Computed values

C$_{13}$H$_{13}$ClO$_5$ [C2, no. 5] / HSE06 / calculated band gap 3.99 eV
MgPbK$_2$O$_4$ [P2/m, no. 10] / HSE06 / calculated band gap 2.76 eV
SrCaMnP$_2$O$_8$ [P-1, no. 2] / HSE06 / calculated band gap 5.53 eV
ZnFe$_2$C [R-3m, no. 166] / HSE06 / calculated band gap 0.00 eV
CuCa$_2$F$_8$ [C2/m, no. 12] / HSE06 / calculated band gap 1.52 eV
Sc$_4$PS$_3$ [Cmmm, no. 65] / r2SCAN / calculated band gap 0.00 eV
SrCuCmS3 [Cmcm] / HSE06 / calculated band gap 2.27 eV
Pt$_3$Rh$_4$Ni [I4/mmm, no. 139] / r2SCAN / calculated band gap 0.00 eV
CuBa$_2$TlO$_5$ [P4/mmm, no. 123] / HSE06 / calculated band gap 0.00 eV
RhCoCa$_2$N$_2$ [Pmmm, no. 47] / HSE06 / calculated band gap 0.00 eV
NbNiON [P4/nmm, no. 129] / HSE06 / calculated band gap 0.00 eV
K₂TiOS₂ [C2/c] / r2SCAN / calculated band gap 1.81 eV
Sr(O2)Br2 [C2/m] / HSE06 / calculated band gap 4.68 eV
Fr2Cr3Se6 [C2/m] / HSE06 / calculated band gap 0.00 eV
C10S2Cl6 [Pc] / HSE06 / calculated band gap 2.73 eV
GaAuSe$_2$ [I-42m, no. 121] / HSE06 / calculated band gap 2.18 eV